Simulation summary

- In₂BiSbTe₄ (P2/m), I_{Te} (next to 2 Bi, 3 In and 1 Sb), site fraction 1/16: rev-vdW-DF2 (remark: doubtful: it includes the strain energy of another functional's geometry) substitution energy -0.1 eV
- Sc₄Pd₂AuGa (R3̄m): PBEsol formation enthalpy -0.8 eV per atom
- HfFe₄Al₈ (I4/mmm), Mn_{Fe}, 25% Mn doping: HSE06 N(E) within ~0.4 eV of E_F 0.317 states/eV per atom, spin polarisation in the vicinity of the Fermi level -21.71 %, net spin magnetization integrated over the cell 9.549 μ_B, maximum local spin moment 3.413 μ_B
- TaTeSe₃ (Ama2): MACE-MPA-0 (machine-learned potential) G_H 23.47 GPa, Hill Young's modulus E_H 56.08 GPa, maximum phonon frequency at Γ (simulation cell) 201.9 1/cm, energy relative to the composition-weighted average of TaTe₄ and TaSe₄ in their P4/mcc forms 3.922 meV atom⁻¹, isotropic Poisson ratio (VRH) 0.195, isotropic aggregate V_P 2.918 km s⁻¹
- Cu₂HgSnSeTe₃ (Cm), S_{Se}, site fraction 1/4: HSE06 (remark: doubtful: it includes the strain energy of another functional's geometry) substitution energy 0.1 eV
- Ru₄Rh₅ (I4/mmm): optB88-vdW (remark: doubtful: it includes the strain energy of another functional's geometry) formation enthalpy 0.0 eV per atom
- ZrTiV4N2 (Imma): PET-OMat-S (machine-learned potential) formation enthalpy -0.9 eV per atom
- Ca₂Zn₄InGa₃ (C222): rMS-RPBEl N(E) within ~0.4 eV of E_F 0.321 states/eV per atom
- La2Pt5Zn5 (Pmmm), Fe substituting for Pt (next to 6 Zn), 1 in 10: HSE06 N(E) within ~0.4 eV of E_F 0.381 states/eV per atom, spin polarisation in the vicinity of the Fermi level -1.65 %, net spin magnetization integrated over the cell 3.607 μ_B, maximum local spin moment 3.562 μ_B
- Ti₃NbAl₆Pt₆ (Pmm2): r²SCAN average distance from Ti to its 12 nearest neighbors 2.788 Å
- alpha-V2O5 (Pmmn), (100) surface, 7.1 Å film: HSE06 VBM depth below vacuum 9.1 eV
- Fe₂Te (P3̄m1), two-dimensional crystal, 1-layer-thick film: HSE06+D3(BJ) (remark: doubtful: it includes the strain energy of another functional's geometry) formation enthalpy 0.1 eV per atom
- LiCdInSe3 (Cm), (010) surface, 6.3 Å film: PBEsol EA 4.1 eV
- BaSrCa₄P₂Sb₂ (I4mm): HSE06 G_H 11.83 GPa, Hill Young's modulus E_H 31.01 GPa, energy relative to the composition-weighted average of BaCa₂PSb and SrCa₂PSb in their P4mm forms 4.837 meV atom⁻¹, isotropic Poisson ratio (VRH) 0.311, isotropic aggregate V_P 3.720 km s⁻¹, speed of sound (shear waves, polycrystal) 1.949 km s⁻¹
- YFeB (P4/nmm), neutral B vacancy, 24-atom cell, from the pure elements: PBEsol formation energy E_f 2.4 eV
- AgCu₈Se₆ (R3̄), I_{Se}, site fraction 1/12: HSE06 N(E) within ~0.4 eV of E_F 0.352 states/eV per atom